Simulation summary

formula; space group; system; method; remark; result
Nb5SiAs2; I4/mcm; -; r2SCAN; -; volume 16 Å³/atom
RbLi2F3 (100); Immm; thickness t = 9.6 Å; HSE06; -; computed smallest direct gap 7.572 eV
LaRuPdSi2; I-4m2; (100) surface, 10.3 Å film; vdW-DF2; -; work function 3.8 eV
Sr2AlGeAs (100); P2_1/m; thickness t = 14.6 Å; HSE06; -; surface energy 0.3 J/m2
SrCuF4; I4/mcm; point defect O_{F}, sublattice concentration 1/16; vdW-DF-C09; -; "net spin moment of the cell 3 μB; largest spin moment on one atom 0.826 μB"
ZrNiGe (010); Pnma; thickness t = 7.7 Å; LDA; -; computed band gap 0.0 eV
SrAgAuSnS4; C2; -; LDA; doubtful: it includes the strain energy of another functional's geometry; formation energy -0.8 eV/atom
Ca3Nb2O8; C2/m; -; r2SCAN; -; computed band gap 4.7 eV
Cu2Al2S3Te; C2; -; LDA; -; "computed widest gap near the Fermi level 1.110 eV; computed gap between filled and empty levels 1.110 eV"
CrHfCN; P4/mmm; point defect P_{C}, sublattice concentration 1/8; PBEsol; -; "lattice constant a 3.190 Å; lattice constant c 4.295 Å; mean distance from the doped site to its 6 nearest neighbours 2.354 Å; change in volume per atom 3.648 %"
Cd4Hg3Te7; C2; point defect S_{Te} (site 5 of 7), sublattice concentration 1/14; HSE06; -; "lattice constant a 6.520 Å; lattice constant b 45.49 Å; lattice constant c 4.611 Å; mean distance from the doped site to its 4 nearest neighbours 2.601 Å; change in volume per atom -2.265 %"
H4CdCN2OCl2; P-1; point defect Br_{Cl} (2-fold site), sublattice concentration 1/8; HSE06+D3(BJ); -; "computed widest gap near the Fermi level 5.221 eV; computed gap between filled and empty levels 5.221 eV"
MgCd2Te3 (010); Cc; thickness t = 13.7 Å; PBEsol; -; surface energy 0.3 J/m2
Pd8Cu (110); I4/mmm; thickness t = 17.3 Å; PBEsol; -; work function 5.2 eV
Zr2IrCo3; R-3m; -; r2SCAN; -; density of states within about 0.4 eV of the Fermi level 1.137 states/eV per atom
Ta5WAl2C4; P-3m1; point defect B_{i}^{0}, supercell size: 48 atoms; r2SCAN; -; largest shift of a host atom 0.301 Å